Calculated properties

| Compound | Space group | Case | Theory | Remark | Result |
|---|---|---|---|---|---|
| PbCdI₄ | C2/m | 2D sheet, 2 layers | r²SCAN+D3(BJ) | doubtful | mean electron effective mass 0.40 m_e |
| Ta₅NbMo₆ | Immm | - | PET-OMat-S (machine-learned potential) | - | volume 16.9 Å³/atom |
| YTlSeTe | P-6m2 | - | r²SCAN+rVV10 | doubtful | mean electron effective mass 0.41 m_e |
| Zr₄SO₃H₄Br₄ | R3m | - | HSE06+D3 | - | volume 16.5 Å³/atom |
| IrSnSe₄ | C2/m | 2D sheet, 2 layers | r²SCAN+D3(BJ)-ATM | - | cleavage energy 0.35 J/m2 |
| Rh₃Sn₇ | Im-3m | neutral Sn-site vacancy (V(Sn)) (7-fold site), 40-atom cell, Sn-rich | SOGGA | doubtful: it includes the strain energy of another functional's geometry | formation energy 1.14 eV |
| CoNiW2P4 | P-3m1 | (10-10) surface, 8.6 Å film | GGA-PBEsol | - | theoretical band gap 0.00 eV |
| Ru4IrNiAl6 | P4mm | neutral Ru vacancy (site 3 of 4), 48-atom cell, from the pure elements | MS0 | doubtful: it includes the strain energy of another functional's geometry | formation energy 1.85 eV |
| B20 PtAl | P213 | Ag substituting for Pt, 1 in 16 | r²SCAN | - | density of states within about 0.4 eV of the Fermi level 0.115 states/eV per atom |
| YPt₂Sn | - | (10-10)-cut slab, about 12 Å thick, with Ni for the outermost Pt | r²SCAN | - | density of states within about 0.2 eV of the Fermi level 0.513 states/eV per atom |
| Mn₄Pt₂CuAg | C222 | - | HSE | not the ground state | volume 15.7 Å³/atom |
| CsZnBr₃ (001) surface | C2/m | 17.4 Å film | HSEsol | - | ionization energy 7.21 eV |